* rock-salt AlN co-doped with 4.17 at.% Be and 4.17 at.% Sn (cation basis), stress-free, one quasi-random Al44Be2Sn2N48 cell: LDA (remark: not checked against measurements) lattice constant a 4.037 Å
* Pb-alloyed RP Sr5Ti4O13 (4 Sr → Pb per 2 f.u.), lowest arrangement found, stress-free, space group P-1, the ideal Ruddlesden-Popper cell's axes a ≤ b: GGA-PBEsol (remark: not checked against measurements) lattice constant a 3.881 Å, lattice constant b 3.954 Å, lattice constant c 36.036 Å, volume per formula unit 276.00 Å³, mean bond angle at the anions that join octahedra 170.7 degrees, largest deviation of a cell angle from 90° 3.3 degrees
* perovskite cell of 8 BaTiO3 units with co-substitution of 1 Ba by La and 1 O by N, lowest arrangement found, stress-free, space group Cm, pseudocubic axes a ≤ b ≤ c: LDA (remark: not checked against measurements) lattice constant a 3.932 Å, lattice constant b 3.932 Å, lattice constant c 3.955 Å, volume per formula unit 61.13 Å³, mean bond angle at the anions that join octahedra 174.4 degrees, largest deviation of a cell angle from 90° 0.1 degrees
* polar orthorhombic (Pca21) ZrO2 with N on 1.56% of the anion sites and Cl on 1.56% of the anion sites, stress-free, Zr32O62NCl cell: GGA-PBEsol (remark: not checked against measurements) lattice constant a 5.272 Å, lattice constant b 5.068 Å, lattice constant c 5.087 Å
* layered hexagonal (held flat) AlN with Mg on 8.33% of the cation sites and Zr on 8.33% of the cation sites, clamped to the wurtzite phase's (0001) plane at +2% biaxial strain, one quasi-random Al40Mg4Zr4N48 cell: r²SCAN (remark: not checked against measurements) lattice constant a 3.242 Å, lattice constant c 4.398 Å
* a (101) superlattice of rutile TiO2 and HfO2, 1 and 3 cation planes in turn, stress-free, space group Pc, the ideal rutile cell's axes: LDA (remark: not checked against measurements) lattice constant a 4.732 Å, lattice constant b 4.747 Å, lattice constant c 3.129 Å, volume per formula unit 35.14 Å³, largest deviation of a cell angle from 90° 0.2 degrees
* wurtzite GaN with Li on 16.7% of the cation sites and Ta on 16.7% of the cation sites, stress-free, one quasi-random Ga32Li8Ta8N48 cell: r2SCAN+rVV10 (remark: not checked against measurements) lattice constant a 3.257 Å, lattice constant c 5.117 Å
* rock salt ZnO with Mn on 33.3% of the cation sites, stress-free, one quasi-random Zn32Mn16O48 cell: LDA (remark: not checked against measurements) lattice constant a 4.264 Å
* zinc blende Al0.67Sc0.33N with P on 2.08% of the anion sites, stress-free, one quasi-random Al32Sc16PN47 cell: LDA (remark: not checked against measurements) lattice constant a 4.516 Å
* hexagonal InN (P63mc), wurtzite structure: GGA-PBEsol lattice constant a 3.536 Å, lattice constant c 5.711 Å
* zincblende ZnO with 4.17% Hf and 4.17% charge-compensating vacancies on the cation sublattice, stress-free, one quasi-random Zn44Hf2O48 cell: LDA (remark: not checked against measurements) lattice constant a 4.485 Å
* rock-salt AlN co-doped with 12.5 at.% Ga and 12.5 at.% La (cation basis), stress-free, one quasi-random Al36Ga6La6N48 cell: r2SCAN+rVV10 (remark: not checked against measurements) lattice constant a 4.346 Å
* cubic GaSb (F-43m), under a constant hydrostatic tension of 2 GPa: RPBE lattice constant a 6.406 Å; vs experiment: GaSb (zincblende, F-43m) at ambient pressure: a = 6.096 Å (298 K)
* zinc blende BeO with Mg on 8.33% of the cation sites, stress-free, one quasi-random Be44Mg4O48 cell: r2SCAN+rVV10 (remark: not checked against measurements) lattice constant a 3.856 Å
* NaCl-type AlN with Fe substituting 4.17% of the cations, stress-free, one quasi-random Al46Fe2N48 cell: r2SCAN+rVV10 (remark: not checked against measurements) lattice constant a 4.045 Å
* AlN with dual cation substitution by Zn (12.5%) and Ge (12.5%) in the layered-hexagonal (h-BN-type) phase, layers held planar, stress-free, one quasi-random Al36Zn6Ge6N48 cell: r2SCAN+rVV10 (remark: not checked against measurements) lattice constant a 3.302 Å, lattice constant c 4.257 Å
* B-doped anatase TiO2 (3 B substituting for Ti and 1 interstitial B per 16 formula units), lowest arrangement found, stress-free, space group P1, the ideal anatase cell's axes a ≤ b: GGA-PBEsol (remark: not checked against measurements) lattice constant a 3.801 Å, lattice constant b 3.820 Å, lattice constant c 9.327 Å, volume per formula unit 33.84 Å³, largest deviation of a cell angle from 90° 1.6 degrees
* zinc blende ZnS with Mg on 41.7% of the cation sites, stress-free, one quasi-random Zn28Mg20S48 cell: GGA-PBEsol (remark: not checked against measurements) lattice constant a 5.478 Å
* superlattice of alternating (100) layers of anatase TiO2 and GeO2, 2 and 1 cation planes in turn, stress-free, space group Imma, the ideal anatase cell's axes: r2SCAN+rVV10 (remark: not checked against measurements) lattice constant a 3.728 Å, lattice constant b 3.770 Å, lattice constant c 9.419 Å, volume per formula unit 33.09 Å³
* AlN with dual cation substitution by Ca (16.7%) and Ti (16.7%) in the layered-hexagonal (h-BN-type) phase, layers held planar, clamped to the wurtzite phase's (0001) plane at +3% biaxial strain, one quasi-random Al32Ca8Ti8N48 cell: GGA-PBEsol (remark: not checked against measurements) lattice constant a 3.352 Å, lattice constant c 4.396 Å
* P-doped wurtzite GaN (2.08% anion substitution), stress-free, Ga48PN47 cell: HSE06 (remark: not checked against measurements) lattice constant a 3.198 Å, lattice constant c 5.202 Å
* rock salt AlN with Ca on 8.33% of the cation sites and Sn on 8.33% of the cation sites, stress-free, one quasi-random Al40Ca4Sn4N48 cell: LDA (remark: not checked against measurements) lattice constant a 4.142 Å
* superlattice of alternating (100) layers of anatase TiO2 and HfO2, 2 and 2 cation planes in turn, stress-free, space group P2/c, the ideal anatase cell's axes: GGA-PBEsol (remark: not checked against measurements; functionals give different space groups) lattice constant a 3.847 Å, lattice constant b 3.924 Å, lattice constant c 10.111 Å, volume per formula unit 38.16 Å³, largest deviation of a cell angle from 90° 0.5 degrees
* rs-Al0.75Sc0.25N with cation-site vacancy fraction 2.08% and N-site vacancy fraction 2.08%, both compensating, stress-free, one quasi-random Al35Sc12N47 cell: r2SCAN+rVV10 lattice constant a 4.176 Å